## tetragonal Al₄Ni₃Ag (space group P4̄m2, tetragonal)
MACE-MPA-0 (machine-learned potential) results
formation energy: -0.32 eV/atom

## orthorhombic SnSi₆C₇ (space group Imm2, orthorhombic)
GW (G0W0 from PBEsol) results
calculated band gap: 1.52 eV

## 2H-NbS2 (space group P63/mmc), started as trigonal prismatic (2H)
rVV10 results
bulk modulus: 52 GPa
experimental value: NbS2 (phase not stated): bulk modulus = 57 GPa

## LaCrCl2F4 (space group I4/mmm)
DFT-HSE06 results
net magnetic moment: 0.38 μB/atom

## monoclinic arsenic monosulfide (space group C2/c, monoclinic), P = 1.5 GPa
evGW0@r2SCAN results
calculated smallest direct gap: 2.158 eV

## cubic Cr₃Sn (space group Pm3̄n, cubic)
BEEF-vdW results
lowest optical phonon at the zone centre (negative if imaginary): 90.30 cm⁻¹

## rhombohedral ordered Cd₀.₄Hg₀.₂Zn₀.₄Te (space group R3m, rhombohedral), R3m atomic arrangement with 30% mixed pairs
Stillinger-Weber (force field) results
bulk modulus: 47 GPa

## triclinic InGaAlSb₃ (space group P1, triclinic), Cm configuration
DFT-HSE06 results
calculated band gap: 0.00 eV

## Sr4Mg4SnSb3 (space group Pm)
DFT (LDA) results
remark: doubtful: it includes the strain energy of another functional's geometry
formation energy: -0.74 eV/atom

## monoclinic copper aluminum diselenide (space group Cm, monoclinic), cell parameters taken from CuAlS₂
DFT-r2SCAN results
median energy of the optical transitions: 5.863 eV

## rhombohedral ordered Mg₀.₅Zn₀.₅TaPt₂ (space group R3̄m, rhombohedral)
DFT-r2SCAN results
formation energy: -0.60 eV/atom

## monoclinic Sr₃Al₂Cd₄ (space group C2/m, monoclinic)
DFT-PBEsol results
remark: doubtful
density: 5.219 g/cm³
β of the conventional cell: 111.8 °